Simulation summary

At the HLE17 level, ZrSn3S7Se in Pm shows a theoretical energy gap of 0.73 eV.